Computed values

K3Na2LiTeO6 (space group Cc)
functional: DFT-r2SCAN
C<sub>11</sub>: 110 GPa
C<sub>12</sub>: 26.3 GPa
C<sub>13</sub>: 47.9 GPa
C<sub>22</sub>: 122 GPa
C<sub>23</sub>: 30.3 GPa
C<sub>33</sub>: 105 GPa

AgSb<sub>2</sub>Te<sub>3</sub> (space group Immm)
functional: r²SCAN+rVV10
avg. Bader vol. (Ag): 21.6 Å³
avg. Bader vol. (Sb): 26.6 Å³
avg. Bader vol. (Te): 32.7 Å³

ordered Ba<sub>0.5</sub>Sr<sub>0.5</sub>Pd<sub>2</sub>Sn (space group P-6m2)
functional: DFT-r2SCAN
real part ε<sub>1</sub> of the complex permittivity for 633 nm light: -3.1
ε″(633 nm): 7.1

C<sub>7</sub>H<sub>5</sub>ON (space group P-1)
functional: r²SCAN+rVV10
avg. Bader vol. (C): 10.5 Å³
avg. Bader vol. (H): 5.5 Å³
avg. Bader vol. (O): 17.4 Å³
avg. Bader vol. (N): 21.6 Å³

V<sub>2</sub>WRu<sub>3</sub> (space group P4/mmm), 99Ru Mössbauer effect
functional: DFT-r2SCAN
site-averaged isomer shift δ<sub>IS</sub> (rel. to Ru metal): 0.07 mm/s

TaNbRu (space group P3m1)
functional: DFT-r2SCAN
calculated E<sub>gap</sub>: 0.00 eV

ScMgCu<sub>4</sub>Zn<sub>2</sub> (space group P4/mmm)
functional: DFT-r2SCAN
orbital-resolved DOS at E<sub>F</sub> for Sc 3d (eV⁻¹ per Sc atom): 1.09
orbital-resolved DOS at E<sub>F</sub> for Cu 3d (eV⁻¹ per Cu atom): 0.091
orbital-resolved DOS at E<sub>F</sub> for Zn 3d (eV⁻¹ per Zn atom): 0.007

Nb3VTe6 (space group P6322)
functional: r²SCAN+rVV10
D(E<sub>F</sub>): 0.13 per eV per atom

ZrTi<sub>2</sub>GaN (space group P4/mmm)
functional: DFT-r2SCAN
Ti–N nearest-neighbor distance: 2.04 angstrom
Zr–N nearest-neighbor distance: 2.27 angstrom
Zr–Ga nearest-neighbor distance: 2.88 angstrom

NaCaGeBr<sub>5</sub> (space group C2/c)
functional: r²SCAN+rVV10
V/N: 32.0 A^3/atom

Sc<sub>8</sub>P<sub>3</sub>Te<sub>3</sub>Se (space group R-3m)
functional: DFT-r2SCAN
absorption cross section per unit volume of a small sphere in water from 400 to 700 nm: 15 μm²/μm³
absorption cross section per unit volume of a small sphere in water from 700 to 1350 nm: 11 μm²/μm³

PbYCuS<sub>3</sub> (space group Pnma)
functional: DFT-r2SCAN
Cu–S nearest-neighbor distance: 2.30 angstrom
Y–S nearest-neighbor distance: 2.71 angstrom
Pb–S nearest-neighbor distance: 3.03 angstrom

LiCdMoF<sub>6</sub> (space group P-31c)
functional: r²SCAN+U shifted to the HSE06 gap
direct optical absorption onset E<sub>onset</sub> at 1 μm⁻¹: 4.51 eV
calculated excess of the optical onset over the energy gap: 1.11 eV
direct optical absorption onset E<sub>onset</sub> at 10 μm⁻¹: 7.30 eV
optical absorption coefficient for vertical transitions at a wavelength of 589 nm: 0.00 per μm
theoretical maximum power conversion efficiency of a 0.5 μm thick solar cell from direct absorption: 0.2 %

AgAuIn<sub>2</sub>O<sub>4</sub> (space group P-6m2)
functional: DFT-r2SCAN
electric field gradient V<sub>zz</sub> at Ag: -21.6 ×10²¹ V/m²
η of the EFG at Ag: 0.00
electric field gradient V<sub>zz</sub> at In: 8.80 ×10²¹ V/m²
η of the EFG at In: 0.00
In quadrupolar coupling constant C<sub>Q</sub> (absolute value): 164 MHz
highest ν<sub>NQR</sub>(In): 27.4 MHz

Nb<sub>3</sub>WMo<sub>2</sub> (space group Imma)
functional: DFT-r2SCAN
real part ε<sub>1</sub> of the complex permittivity for 633 nm light: -3.8
ε″(633 nm): 19

BaAgIn<sub>2</sub>Sn (space group I4mm)
functional: DFT-r2SCAN
C<sub>11</sub>: 68.1 GPa
C<sub>12</sub>: 34.0 GPa
C<sub>13</sub>: 33.7 GPa
C<sub>33</sub>: 79.4 GPa
C<sub>44</sub>: 27.5 GPa
C<sub>66</sub>: 25.0 GPa